InGaZnO4 (amorphous, low density, 4.75 g/cm³), Ga atom (bonded to 4 O; 3.52 Å from the defect) at interstitial H (charge -1; as H on metal; nearest metals In at 1.9 Å, Zn at 1.9 Å, In at 2.3 Å, Ga at 3.1 Å and In at 3.3 Å); DFT-r2SCAN (remark: such values missed their lab check; a learned potential made the glass; usually not the lowest form at this charge; includes a lasting rearrangement of the glass); C_Q (e²qQ/h) of ⁷¹Ga 8.3 MHz; asymmetry parameter of the nuclear quadrupole interaction 0.67